{"formula": "Cu4CsTeSe2", "sg": "P4/mmm", "xc": "DFT (r2SCAN)", "magnetic moment per atom [μ_B/atom]": 0.00}
{"formula": "CsAu3Ga2Sb2", "sg": "P-4m2", "xc": "r2SCAN+rVV10", "magnetic moment per atom [μ_B/atom]": 0.00}
{"formula": "BiCd2O2(PO4)", "sg": "Pna21", "xc": "DFT (r2SCAN)", "magnetic moment per atom [μ_B/atom]": 0.00}
{"formula": "CrOF", "sg": "P2_1/m", "xc": "r2SCAN+U+rVV10", "magnetic moment per atom [μ_B/atom]": 1.00}
{"formula": "Ta3S2", "sg": "P2/c", "xc": "DFT (r2SCAN)", "magnetic moment per atom [μ_B/atom]": 0.00}
{"formula": "ZnSr2Ge2O7", "sg": "P-42_1m", "xc": "DFT (r2SCAN)", "magnetic moment per atom [μ_B/atom]": 0.00}
{"formula": "Gd2O2ClF", "sg": "Amm2", "xc": "DFT (r2SCAN)", "magnetic moment per atom [μ_B/atom]": 0.00}
{"formula": "sodium lanthanum titanate (NaLaTi2O6)", "sg": "P2_1/m", "xc": "DFT (r2SCAN)", "magnetic moment per atom [μ_B/atom]": 0.00}
{"formula": "SnCO3", "sg": "R-3c", "xc": "DFT (r2SCAN)", "magnetic moment per atom [μ_B/atom]": 0.00}
{"formula": "Pt2NdB2C", "sg": "I4/mmm", "xc": "DFT (r2SCAN)", "remark": "4f moments left out", "magnetic moment per atom [μ_B/atom]": 0.00}
{"formula": "Th4C3O", "sg": "Pm-3m", "xc": "DFT-PBE", "magnetic moment per atom [μ_B/atom]": 0.00}
{"formula": "Rh5ZrBaAs2", "sg": "P4/mmm", "xc": "DFT-PBE", "magnetic moment per atom [μ_B/atom]": 0.00}
{"formula": "Zr2InCBi", "sg": "R3m", "xc": "DFT (r2SCAN)", "magnetic moment per atom [μ_B/atom]": 0.00}
{"formula": "SnNaN", "sg": "P6_3mc", "xc": "r2SCAN+rVV10", "magnetic moment per atom [μ_B/atom]": 0.00}
{"formula": "Au4Sc3Na2", "sg": "I4/mmm", "xc": "r2SCAN+rVV10", "magnetic moment per atom [μ_B/atom]": 0.00}
{"formula": "Dion–Jacobson layered perovskite Nb3Sr2CsO10", "xc": "DFT (r2SCAN)", "magnetic moment per atom [μ_B/atom]": 0.00}